Calculated properties

compound & space group & method & result \\
\hline
C₁₃H₁₁FO₄ & P1̄ & r2SCAN+rVV10 & n-type DOS effective mass 7.1 m₀; effective density of states for electrons at T = 300 K 4.7e+20 cm⁻³; CB1–CB2 separation 0.04 eV; hole eff. mass 47 m₀; m*_DOS,h 20 m₀; effective density of states in the valence band at 300 K 2.3e+21 cm⁻³ \\
Th₄UO₁₀ & R3̄m & r2SCAN+U & n-type DOS effective mass 7.4 m₀; effective density of states for electrons at T = 300 K 5e+20 cm⁻³; energy offset of the next same-spin conduction band 0.45 eV; energy distance to the bottom of the conduction band of opposite spin 0.81 eV; hole eff. mass 6.7 m₀; m*_DOS,h 6.5 m₀ \\
Rb2AgAlSb2 & Ibam & r2SCAN+rVV10 & n-type DOS effective mass 0.49 m₀; effective density of states for electrons at T = 300 K 8.5e+18 cm⁻³; CB1–CB2 separation 0.80 eV; hole eff. mass 0.48 m₀; m*_DOS,h 0.86 m₀; effective density of states in the valence band at 300 K 2e+19 cm⁻³ \\
Na₂PbNpF₈ & Pmmm & DFT (r2SCAN) & n-type DOS effective mass 11 m₀; effective density of states for electrons at T = 300 K 8.7e+20 cm⁻³; energy offset of the next same-spin conduction band 0.00 eV; energy distance to the bottom of the conduction band of opposite spin 0.86 eV; hole eff. mass 24 m₀; m*_DOS,h 12 m₀ \\
YTaO4 & Cmc21 & DFT (r2SCAN) & n-type DOS effective mass 3.5 m₀; effective density of states for electrons at T = 300 K 1.6e+20 cm⁻³; CB1–CB2 separation 0.36 eV; hole eff. mass 3.1 m₀; m*_DOS,h 8.0 m₀; effective density of states in the valence band at 300 K 5.7e+20 cm⁻³ \\
C₄H₁₀HgS₂ & C2/c & r2SCAN+rVV10 & n-type DOS effective mass 3.0 m₀; effective density of states for electrons at T = 300 K 1.3e+20 cm⁻³; CB1–CB2 separation 0.00 eV; hole eff. mass 2.2 m₀; m*_DOS,h 6.5 m₀; effective density of states in the valence band at 300 K 4.1e+20 cm⁻³ \\
Ca3SnH2 & Cmcm & DFT (r2SCAN) & n-type DOS effective mass 0.40 m₀; effective density of states for electrons at T = 300 K 6.3e+18 cm⁻³; CB1–CB2 separation 0.66 eV; hole eff. mass 0.52 m₀; m*_DOS,h 0.89 m₀; effective density of states in the valence band at 300 K 2.1e+19 cm⁻³ \\
CsCuSnF₆ & P312 & DFT (r2SCAN) & n-type DOS effective mass 0.70 m₀; effective density of states for electrons at T = 300 K 1.5e+19 cm⁻³; CB1–CB2 separation 3.36 eV; energy spacing of the two uppermost valence bands 0.00 eV \\